[HSE06 (partly with r²SCAN force constants)] bixbyite indium(III) oxide (#206): highest phonon frequency = 18.9 THz, direction-averaged slow transverse sound speed = 3.00 km/s, direction-averaged fast transverse sound speed = 3.06 km/s, direction-averaged longitudinal sound speed = 6.07 km/s
[PBEsol (partly with r²SCAN force constants)] tetragonal rutile stannic oxide: highest phonon frequency = 22.0 THz, direction-averaged slow transverse sound speed = 3.23 km/s, direction-averaged fast transverse sound speed = 4.25 km/s, direction-averaged longitudinal sound speed = 7.02 km/s